{"compound": "LuAuSi", "space_group": "P-6m2", "system": "crystal structure from r2SCAN", "method": "HSE06 + Boltzmann transport with a constant mean free path", "remark": "not checked against measurements", "transverse ordinary magnetoresistance Δρ/ρ0 (three-axis mean, B × mean free path = 100 T·nm) [%]": 1.2, "transverse ordinary magnetoresistance Δρ/ρ0 (three-axis mean, B × mean free path = 1000 T·nm) [%]": 76, "longitudinal orbital MR ratio [ρ(B) − ρ(0)]/ρ(0) at Bℓ = 100 T nm, three-axis mean [%]": 0.11, "longitudinal orbital MR ratio [ρ(B) − ρ(0)]/ρ(0) at Bℓ = 1000 T nm, three-axis mean [%]": 2.3}
{"compound": "Zr5AgIn3", "space_group": "P63/mcm", "system": "crystal structure from r2SCAN", "method": "r²SCAN + SOC + Boltzmann transport with a constant mean free path", "remark": "not checked against measurements", "transverse ordinary magnetoresistance Δρ/ρ0 (three-axis mean, B × mean free path = 100 T·nm) [%]": 5.9, "transverse ordinary magnetoresistance Δρ/ρ0 (three-axis mean, B × mean free path = 1000 T·nm) [%]": 110, "longitudinal orbital MR ratio [ρ(B) − ρ(0)]/ρ(0) at Bℓ = 100 T nm, three-axis mean [%]": 3.2, "longitudinal orbital MR ratio [ρ(B) − ρ(0)]/ρ(0) at Bℓ = 1000 T nm, three-axis mean [%]": 43}
{"compound": "antiperovskite Y3TlC", "space_group": "Pm-3m", "system": "r2SCAN structure", "method": "HSE06 + Boltzmann transport with a constant mean free path", "remark": "not checked against measurements; its Fermi surface is small, so slight doping could change this greatly", "transverse ordinary magnetoresistance Δρ/ρ0 (three-axis mean, B × mean free path = 100 T·nm) [%]": 8.2, "transverse ordinary magnetoresistance Δρ/ρ0 (three-axis mean, B × mean free path = 1000 T·nm) [%]": 280, "longitudinal orbital MR ratio [ρ(B) − ρ(0)]/ρ(0) at Bℓ = 100 T nm, three-axis mean [%]": 1.9, "longitudinal orbital MR ratio [ρ(B) − ρ(0)]/ρ(0) at Bℓ = 1000 T nm, three-axis mean [%]": 14}
{"compound": "ZrGeSb", "space_group": "P4/nmm", "system": "crystal structure from r2SCAN", "method": "LAK + Boltzmann transport with a constant mean free path", "remark": "not checked against measurements", "transverse ordinary magnetoresistance Δρ/ρ0 (three-axis mean, B × mean free path = 100 T·nm) [%]": 1.4, "transverse ordinary magnetoresistance Δρ/ρ0 (three-axis mean, B × mean free path = 1000 T·nm) [%]": 41, "longitudinal orbital MR ratio [ρ(B) − ρ(0)]/ρ(0) at Bℓ = 100 T nm, three-axis mean [%]": 0.61, "longitudinal orbital MR ratio [ρ(B) − ρ(0)]/ρ(0) at Bℓ = 1000 T nm, three-axis mean [%]": 15}
{"compound": "La2NiGa10", "space_group": "I4/mmm", "system": "crystal structure from r2SCAN", "method": "r²SCAN + SOC + Boltzmann transport with a constant mean free path", "remark": "not checked against measurements", "transverse ordinary magnetoresistance Δρ/ρ0 (three-axis mean, B × mean free path = 100 T·nm) [%]": 8.7, "transverse ordinary magnetoresistance Δρ/ρ0 (three-axis mean, B × mean free path = 1000 T·nm) [%]": 200, "longitudinal orbital MR ratio [ρ(B) − ρ(0)]/ρ(0) at Bℓ = 100 T nm, three-axis mean [%]": 4.1, "longitudinal orbital MR ratio [ρ(B) − ρ(0)]/ρ(0) at Bℓ = 1000 T nm, three-axis mean [%]": 37}
{"compound": "FeB-type TiSi", "space_group": "Pnma", "system": "r2SCAN structure, axes b < c < a", "method": "LAK + Boltzmann transport with a constant mean free path", "remark": "not checked against measurements", "transverse ordinary magnetoresistance Δρ/ρ0 (three-axis mean, B × mean free path = 100 T·nm) [%]": 4.5, "transverse ordinary magnetoresistance Δρ/ρ0 (three-axis mean, B × mean free path = 1000 T·nm) [%]": 130, "longitudinal orbital MR ratio [ρ(B) − ρ(0)]/ρ(0) at Bℓ = 100 T nm, three-axis mean [%]": 1.9, "longitudinal orbital MR ratio [ρ(B) − ρ(0)]/ρ(0) at Bℓ = 1000 T nm, three-axis mean [%]": 36}
{"compound": "NiAs-type NiSb", "system": "crystal structure from r2SCAN", "method": "HSE06 + Boltzmann transport with a constant mean free path", "remark": "not checked against measurements", "transverse ordinary magnetoresistance Δρ/ρ0 (three-axis mean, B × mean free path = 100 T·nm) [%]": 0.76, "transverse ordinary magnetoresistance Δρ/ρ0 (three-axis mean, B × mean free path = 1000 T·nm) [%]": 24, "longitudinal orbital MR ratio [ρ(B) − ρ(0)]/ρ(0) at Bℓ = 100 T nm, three-axis mean [%]": 0.48, "longitudinal orbital MR ratio [ρ(B) − ρ(0)]/ρ(0) at Bℓ = 1000 T nm, three-axis mean [%]": 9.6}
{"compound": "La3GaBr3", "space_group": "Pm-3m", "system": "crystal structure from r2SCAN", "method": "HSE06 + Boltzmann transport with a constant mean free path", "remark": "not checked against measurements; without dispersion, so weakly bound layers or chains may lie too far apart", "transverse ordinary magnetoresistance Δρ/ρ0 (three-axis mean, B × mean free path = 100 T·nm) [%]": 1.4, "transverse ordinary magnetoresistance Δρ/ρ0 (three-axis mean, B × mean free path = 1000 T·nm) [%]": 41, "longitudinal orbital MR ratio [ρ(B) − ρ(0)]/ρ(0) at Bℓ = 100 T nm, three-axis mean [%]": 0.42, "longitudinal orbital MR ratio [ρ(B) − ρ(0)]/ρ(0) at Bℓ = 1000 T nm, three-axis mean [%]": 4.5}
{"compound": "Rh3Te8", "space_group": "R-3", "system": "crystal structure from r2SCAN", "method": "PBEsol + Boltzmann transport with a constant mean free path", "remark": "not checked against measurements; without dispersion, so weakly bound layers or chains may lie too far apart", "transverse ordinary magnetoresistance Δρ/ρ0 (three-axis mean, B × mean free path = 100 T·nm) [%]": 0.65, "transverse ordinary magnetoresistance Δρ/ρ0 (three-axis mean, B × mean free path = 1000 T·nm) [%]": 25, "longitudinal orbital MR ratio [ρ(B) − ρ(0)]/ρ(0) at Bℓ = 100 T nm, three-axis mean [%]": 0.48, "longitudinal orbital MR ratio [ρ(B) − ρ(0)]/ρ(0) at Bℓ = 1000 T nm, three-axis mean [%]": 11}
{"compound": "WAlB", "space_group": "Cmcm", "system": "at the r2SCAN equilibrium geometry, lattice constants ordered c < a < b", "method": "r²SCAN + SOC + Boltzmann transport with a constant mean free path", "remark": "not checked against measurements", "transverse ordinary magnetoresistance Δρ/ρ0 (three-axis mean, B × mean free path = 100 T·nm) [%]": 2.3, "transverse ordinary magnetoresistance Δρ/ρ0 (three-axis mean, B × mean free path = 1000 T·nm) [%]": 68, "longitudinal orbital MR ratio [ρ(B) − ρ(0)]/ρ(0) at Bℓ = 100 T nm, three-axis mean [%]": 1.1, "longitudinal orbital MR ratio [ρ(B) − ρ(0)]/ρ(0) at Bℓ = 1000 T nm, three-axis mean [%]": 21}
{"compound": "YRhGa", "space_group": "Pnma", "system": "r²SCAN meta-GGA geometry, axes labelled c, a, b from longest to shortest", "method": "PBEsol + Boltzmann transport with a constant mean free path", "remark": "not checked against measurements", "transverse ordinary magnetoresistance Δρ/ρ0 (three-axis mean, B × mean free path = 100 T·nm) [%]": 3.3, "transverse ordinary magnetoresistance Δρ/ρ0 (three-axis mean, B × mean free path = 1000 T·nm) [%]": 64, "longitudinal orbital MR ratio [ρ(B) − ρ(0)]/ρ(0) at Bℓ = 100 T nm, three-axis mean [%]": 1.7, "longitudinal orbital MR ratio [ρ(B) − ρ(0)]/ρ(0) at Bℓ = 1000 T nm, three-axis mean [%]": 29}
{"compound": "CaSn", "space_group": "Cmcm", "system": "r2SCAN structure, axes c < a < b", "method": "PBEsol + Boltzmann transport with a constant mean free path", "remark": "not checked against measurements", "transverse ordinary magnetoresistance Δρ/ρ0 (three-axis mean, B × mean free path = 100 T·nm) [%]": 0.69, "transverse ordinary magnetoresistance Δρ/ρ0 (three-axis mean, B × mean free path = 1000 T·nm) [%]": 25, "longitudinal orbital MR ratio [ρ(B) − ρ(0)]/ρ(0) at Bℓ = 100 T nm, three-axis mean [%]": 0.26, "longitudinal orbital MR ratio [ρ(B) − ρ(0)]/ρ(0) at Bℓ = 1000 T nm, three-axis mean [%]": 7.2}
{"compound": "SrMgPt", "space_group": "Pnma", "system": "r2SCAN structure, axes b < a < c", "method": "HSE06 + Boltzmann transport with a constant mean free path", "remark": "not checked against measurements", "transverse ordinary magnetoresistance Δρ/ρ0 (three-axis mean, B × mean free path = 100 T·nm) [%]": 2.5, "transverse ordinary magnetoresistance Δρ/ρ0 (three-axis mean, B × mean free path = 1000 T·nm) [%]": 53, "longitudinal orbital MR ratio [ρ(B) − ρ(0)]/ρ(0) at Bℓ = 100 T nm, three-axis mean [%]": 0.93, "longitudinal orbital MR ratio [ρ(B) − ρ(0)]/ρ(0) at Bℓ = 1000 T nm, three-axis mean [%]": 13}
{"compound": "La5Ru3Al2", "space_group": "I213", "system": "r2SCAN structure", "method": "HSE06 + Boltzmann transport with a constant mean free path", "remark": "not checked against measurements", "transverse ordinary magnetoresistance Δρ/ρ0 (three-axis mean, B × mean free path = 100 T·nm) [%]": 2.7, "transverse ordinary magnetoresistance Δρ/ρ0 (three-axis mean, B × mean free path = 1000 T·nm) [%]": 78, "longitudinal orbital MR ratio [ρ(B) − ρ(0)]/ρ(0) at Bℓ = 100 T nm, three-axis mean [%]": 1.5, "longitudinal orbital MR ratio [ρ(B) − ρ(0)]/ρ(0) at Bℓ = 1000 T nm, three-axis mean [%]": 27}
{"compound": "RbAu4In2", "space_group": "I4/mcm", "system": "r2SCAN structure", "method": "r²SCAN + SOC + Boltzmann transport with a constant mean free path", "remark": "not checked against measurements", "transverse ordinary magnetoresistance Δρ/ρ0 (three-axis mean, B × mean free path = 100 T·nm) [%]": 8.1, "transverse ordinary magnetoresistance Δρ/ρ0 (three-axis mean, B × mean free path = 1000 T·nm) [%]": 160, "longitudinal orbital MR ratio [ρ(B) − ρ(0)]/ρ(0) at Bℓ = 100 T nm, three-axis mean [%]": 4.4, "longitudinal orbital MR ratio [ρ(B) − ρ(0)]/ρ(0) at Bℓ = 1000 T nm, three-axis mean [%]": 56}
{"compound": "SrPdSn3", "space_group": "I4mm", "system": "r2SCAN structure", "method": "r²SCAN + Boltzmann transport with a constant mean free path", "remark": "not checked against measurements", "transverse ordinary magnetoresistance Δρ/ρ0 (three-axis mean, B × mean free path = 100 T·nm) [%]": 2.7, "transverse ordinary magnetoresistance Δρ/ρ0 (three-axis mean, B × mean free path = 1000 T·nm) [%]": 59, "longitudinal orbital MR ratio [ρ(B) − ρ(0)]/ρ(0) at Bℓ = 100 T nm, three-axis mean [%]": 1.6, "longitudinal orbital MR ratio [ρ(B) − ρ(0)]/ρ(0) at Bℓ = 1000 T nm, three-axis mean [%]": 23}